Simulation summary

compound; symmetry; case; theory; remark; result
ruthenium aluminide; Pm-3m, no. 221; freestanding 1.04-nm-thick (100)-oriented thin film, 7 atomic layers, Al-terminated on both sides, ordered N adlayer of 5.6 atoms/nm² on the top surface, T = 300 K, transport along [010], projected onto atomic spheres; r2SCAN meta-GGA; -; share of the ballistic conductance (layer 1 from the top, Al) 0.8 %
PtAl; P213; free-standing 0.73 nm thick (100) film, 6 atomic layers, both faces Al/Pt-terminated and cut 0.92 Å above the next Al/Pt layer, with 4.2 N atoms/nm² adsorbed in an ordered layer on the top face, 300 K, current along the less conductive in-plane <100> axis, by projection on atomic spheres; r2SCAN meta-GGA; the adsorbed layer is unstable against desorbing as molecules; share of the ballistic conductance (layer 6 from the top, Al/Pt) 18.4 %
copper dialuminide; I4/mcm, no. 140; freestanding 1.12-nm-thick (101)-oriented thin film, 18-atomic-layer slab, Al-terminated on both sides, unrelaxed spacing of 0.34 Å to the subsurface Cu layer, ordered Cl adlayer (4.3 atoms/nm²) on the top surface, T = 300 K, transport along [1-1-1], projected onto atomic spheres; r2SCAN meta-GGA; -; "share of the ballistic conductance (layer 12 from the top, Al) 3.8 %; share of the ballistic conductance (layer 13 from the top, Al) 3.1 %; share of the ballistic conductance (layer 14 from the top, Cu) 9.2 %; share of the ballistic conductance (layer 15 from the top, Al) 3.4 %; share of the ballistic conductance (layer 16 from the top, Al) 3.4 %; share of the ballistic conductance (layer 17 from the top, Cu) 8.4 %"
tantalum; Im-3m, no. 229; freestanding 2.96-nm-thick (111)-oriented thin film, decomposed using atomic-sphere projections, conduction along [10-1] at 300 K, film of 31 atomic planes; r2SCAN meta-GGA; "magnetic here, unlike the bulk, perhaps spuriously; functionals differ widely on its moments"; "share of the ballistic conductance (layer 7 from the top) 3.7 %; share of the ballistic conductance (layer 8 from the top) 3.4 %; share of the ballistic conductance (layer 9 from the top) 3.4 %; share of the ballistic conductance (layer 10 from the top) 3.6 %; share of the ballistic conductance (layer 11 from the top) 3.6 %; share of the ballistic conductance (layer 12 from the top) 3.7 %"
niobium disilicide; P6222, no. 180; freestanding 0.43-nm-thick (10-11)-oriented thin film, 11-layer slab, Si-terminated on both sides, outermost Si–Si interlayer spacing 0.67 Å before relaxation, transport along [1-210] at 300 K, projected onto atomic spheres; r2SCAN meta-GGA; "the relaxation wasn't fully converged; magnetic here, unlike the bulk, perhaps spuriously; functionals differ widely on its moments; very sensitive to the Fermi level"; "share of the ballistic conductance (layer 7 from the top, Nb) 26.8 %; share of the ballistic conductance (layer 8 from the top, Si) 2.5 %; share of the ballistic conductance (layer 9 from the top, Si) 4.0 %; share of the ballistic conductance (layer 10 from the top, Si) 4.0 %; share of the ballistic conductance (layer 11 from the top, Si) 3.4 %"
Al3Sc; Pm-3m; free-standing 3.07 nm thick (111) film, 13 atomic layers, with 3.5 F atoms/nm² adsorbed in an ordered layer on the top face, 300 K, current along [10-1], by projection on atomic spheres; r2SCAN meta-GGA; -; "share of the ballistic conductance (on the adsorbed F) 0.5 %; share of the ballistic conductance (layer 1 from the top, Al/Sc) 8.6 %; share of the ballistic conductance (layer 2 from the top, Al/Sc) 8.5 %; share of the ballistic conductance (layer 3 from the top, Al/Sc) 7.1 %; share of the ballistic conductance (layer 4 from the top, Al/Sc) 7.3 %; share of the ballistic conductance (layer 5 from the top, Al/Sc) 8.1 %"
NiSi; Pnma; free-standing 1.11 nm thick (001) film, 16 atomic layers, both faces Si-terminated and cut 0.59 Å above the next Ni layer, with 5.9 H atoms/nm² adsorbed in an ordered layer on the top face, 300 K, current along [010], by projection on atomic spheres; r2SCAN meta-GGA; -; "share of the ballistic conductance (layer 12 from the top, Si) 2.3 %; share of the ballistic conductance (layer 13 from the top, Si) 2.5 %; share of the ballistic conductance (layer 14 from the top, Ni) 9.9 %; share of the ballistic conductance (layer 15 from the top, Ni) 13.6 %; share of the ballistic conductance (layer 16 from the top, Si) 5.3 %"
NbP; I41md; free-standing 0.66 nm thick (112) film, 6 atomic layers, unlike faces with the top one Nb-terminated, with 3.4 F atoms/nm² adsorbed in an ordered layer on the top face, 300 K, current along [1-10], by projection on atomic spheres; r2SCAN meta-GGA; "magnetic here, unlike the bulk, perhaps spuriously; functionals differ widely on its moments; another spin state competes"; "share of the ballistic conductance (on the adsorbed F) 0.9 %; share of the ballistic conductance (layer 1 from the top, Nb) 41.1 %; share of the ballistic conductance (layer 2 from the top, P) 2.7 %; share of the ballistic conductance (layer 3 from the top, Nb) 16.5 %; share of the ballistic conductance (layer 4 from the top, P) 0.9 %; share of the ballistic conductance (layer 5 from the top, Nb) 35.2 %"
titanium disilicide; Fddd, no. 70; freestanding 1.24-nm-thick (111)-oriented thin film, a < b < c setting, 20 atomic layers, Si-terminated on both faces with the cut 0.28 Å above the next Si layer, ordered Cl adlayer of 4.4 atoms/nm² on the top face, 300 K, current along [1-10], projected onto atomic spheres; r2SCAN meta-GGA; -; "share of the ballistic conductance (layer 18 from the top, Si) 2.4 %; share of the ballistic conductance (layer 19 from the top, Si) 3.0 %; share of the ballistic conductance (layer 20 from the top, Si) 2.4 %"
hafnium disilicide; Cmcm, no. 63; freestanding 3.16-nm-thick (010)-oriented thin film, atomic layers: 21, termination: Si on Hf (both surfaces), as-cut outer layer spacing: 2.10 Å, temperature: 300 K, current direction: [001], projection: atomic spheres; r2SCAN meta-GGA; -; "share of the ballistic conductance (layer 7 from the top, Hf) 6.1 %; share of the ballistic conductance (layer 8 from the top, Si) 1.3 %; share of the ballistic conductance (layer 9 from the top, Si) 1.3 %; share of the ballistic conductance (layer 10 from the top, Hf) 6.3 %; share of the ballistic conductance (layer 11 from the top, Si) 3.1 %"
titanium trialuminide; I4/mmm, no. 139; freestanding 1.83-nm-thick (112)-oriented thin film, Al3Ti-type (D0₂₂), 8 atomic layers, at 300 K, current direction [11-1], atomic-sphere projection; r2SCAN meta-GGA; "magnetic here, unlike the bulk, perhaps spuriously; functionals differ widely on its moments"; "share of the ballistic conductance (layer 1 from the top, Al/Ti) 16.6 %; share of the ballistic conductance (layer 2 from the top, Al/Ti) 11.4 %; share of the ballistic conductance (layer 3 from the top, Al/Ti) 10.7 %; share of the ballistic conductance (layer 4 from the top, Al/Ti) 11.4 %; share of the ballistic conductance (layer 5 from the top, Al/Ti) 11.4 %; share of the ballistic conductance (layer 6 from the top, Al/Ti) 10.7 %"
NbAs; I41md; free-standing 0.68 nm thick (112) film, 6 atomic layers, unlike faces with the top one Nb-terminated, with 3.2 F atoms/nm² adsorbed in an ordered layer on the top face, 300 K, current along [1-10], by projection on atomic spheres; r2SCAN meta-GGA; "magnetic here, unlike the bulk, perhaps spuriously; functionals differ widely on its moments; very sensitive to the Fermi level"; "share of the ballistic conductance (on the adsorbed F) 1.0 %; share of the ballistic conductance (layer 1 from the top, Nb) 44.0 %; share of the ballistic conductance (layer 2 from the top, As) 6.2 %; share of the ballistic conductance (layer 3 from the top, Nb) 20.9 %; share of the ballistic conductance (layer 4 from the top, As) 2.0 %; share of the ballistic conductance (layer 5 from the top, Nb) 24.3 %"
AuAl2; Fm-3m; free-standing 1.1 nm thick (100) film, 7 atomic layers, both faces Al-terminated, 300 K, current along [011], by projection on atomic spheres; r2SCAN meta-GGA; -; "share of the ballistic conductance (layer 1 from the top, Al) 17.2 %; share of the ballistic conductance (layer 2 from the top, Au) 16.0 %; share of the ballistic conductance (layer 3 from the top, Al) 9.3 %; share of the ballistic conductance (layer 4 from the top, Au) 15.0 %"
OsAl; Pm-3m, no. 221; freestanding 3.03-nm-thick (111)-oriented thin film, 35 atomic layers, Al-terminated on both sides, T = 300 K, transport along [10-1], projected onto atomic spheres; r2SCAN meta-GGA; -; "share of the ballistic conductance (layer 1 from the top, Al) 0.7 %; share of the ballistic conductance (layer 2 from the top, Os) 6.5 %; share of the ballistic conductance (layer 3 from the top, Al) 0.2 %; share of the ballistic conductance (layer 4 from the top, Os) 5.4 %; share of the ballistic conductance (layer 5 from the top, Al) 0.1 %; share of the ballistic conductance (layer 6 from the top, Os) 5.5 %"